Simulation summary

With r2SCAN+rVV10 with HSE06 band edges, we obtain for a Te-on-Se antisite defect in AgGaTeSe (Cc, no. 9) (in the growth limit that most favours this defect) an E_form (E_F at midgap) of 0.03 eV. Calculations on O vacancy in BiO(NO3) (Pcca) (site 4d at 0.25 0 0.01, in equilibrium with the phases into which the crystal would decompose) with r2SCAN+rVV10 with HSE06 band edges (remark: further charges may be stable) yield a formation energy at the VBM for charge state +2 of -1.13 eV, a formation energy at the VBM for charge state +1 of 1.60 eV and a formation energy at the VBM for charge state 0 of 4.12 eV.